Simulation summary

Compound; Space group; System; Theory; Calculated electronic band gap [eV]
Mg2CdHgSe4(11-20) slab; #156; 10.7 Å film; HSEsol; 2.13
Hg3Zn3Se2Te4; #25; -; DFT-r2SCAN; 0.20
Cd3Zn2SeTe4(100) slab; #44; 8.8 Å film; DFT-PBEsol; 1.43
MgScGaSe4; P222; -; DFT (LDA); 1.00